Computed values

Y2ScRhGa3Si2 (space group Amm2, #38) was studied in DFT (r2SCAN), where its volume per atom equals 18.3 Å3/atom.
Within DFT (r2SCAN), Ca2Pd2ZnGa (space group Ibam, #72) is found to have a maximum ρλ over the transport axes of 44.6 ×10⁻¹⁶ Ω m².
CaTiN2 (space group P4/nmm, #129) was studied in DFT (r2SCAN) (remark: elastically unstable), where its C11 equals 168 GPa, its C12 equals 191 GPa, its C13 equals 88.3 GPa, its C33 equals 218 GPa, its C44 equals 63.1 GPa and its C66 equals 125 GPa.
Ca4NTe2 (space group I4/mmm) was studied in r2SCAN+rVV10, where its 2p orbital population per N atom (occupied states) equals 4.9, its normalized first moment of the occupied N 2p projected density of states about E_F equals -3.63 eV, its 5s orbital population per Te atom (occupied states) equals 1.8, its normalized first moment of the occupied Te 5s projected density of states about E_F equals -13.29 eV, its 5p orbital population per Te atom (occupied states) equals 5.3 and its normalized first moment of the occupied Te 5p projected density of states about E_F equals -4.95 eV.